crystal & symmetry & case & functional & remark & result \\
\hline
Sc3ZnH4 & P4/mmm & - & DFT (r2SCAN) & - & bulk modulus 92 GPa \\
orthorhombic perovskite LaInO3 & - & - & hybrid DFT (HSE06) & - & magnetic moment 0.00 μB per atom \\
Sn3Se2S & Pnma & - & r²SCAN+rVV10 with the gap of HSE06, with independent particles & - & film's extinction coefficient k at 365 nm 2.25; film's refractive index n at 365 nm 3.52 \\
TlInGaI3 & P21/m & gap: HSE06, wavelength: 589, thickness: 500 & an independent-particle absorption spectrum (r²SCAN, shifted to HSE06's gap) & - & computed height of the onset of absorption above the band gap 0.21 eV; refractive index at 589 nm 3.22; birefringence at 589 nm 0.258 \\
Ba2Ag17 & R-3m & - & DFT (r2SCAN) & - & width of the clear window above the lowest plasmon 0.00 eV; width of the hyperbolic range of photon energy 0.00 eV; chroma C* 4; lightness L* 92; redness a* 0.00; yellowness b* 4 \\
W3MoAl4B4 & Imm2 & - & DFT (r2SCAN) & - & formation energy -0.36 eV per atom \\
LuBiB15C11N15H26Te3 & P1 & - & HSE06 with spin-orbit coupling & - & split-off energy of the conduction edge in HSE06 1.799 eV; spin splitting at the conduction edge in HSE06 168 meV; linear coefficient of the conduction edge's spin splitting in HSE06 2.08 eV Å; share of Rashba's pattern in the conduction edge's spins in HSE06 100 %; share of the conduction edge's spins on one axis in HSE06 53 %; overall share of the conduction edge's spins on one axis in HSE06 53 % \\
ErLuTe2 & R-3m & - & DFT (PBEsol) & - & volume 26.7 Å³ per atom \\
Y2(CN2)3 & C2/m & - & DFT (r2SCAN) & - & magnetic moment 0.00 μB per atom \\
CaBiSbO6 & P312 & - & DFT (r2SCAN) & - & density 6.12 g/cm³; energy above competing phases 42 meV/atom; cohesive energy 4.40 eV/atom \\
YGe3 & Cmcm & (131)-oriented surface & r²SCAN+rVV10 & - & work function 3.93 eV \\
LaSbO & P21/m & - & DFT (r2SCAN) & - & shear modulus 27 GPa; Young's modulus 70 GPa \\
Hf4Ta2C5 & R-3m & - & r²SCAN+D4 & - & bulk modulus 254 GPa \\
Sc2RuGe & F-43m & - & hybrid DFT (HSE06) & - & volume 16.3 Å³ per atom \\
CrTi2V2O8 & Pc & - & r²SCAN+U & - & largest atomic moment 2.39 μB; magnetisation 0.09 T; lead of parallel spins over the best other order -52 meV per magnetic atom \\
Be2Mn2Al3Rh5Se16 & P2/m & (100) surface & DFT (r2SCAN) & may be polar & surface energy 0.72 J/m² \\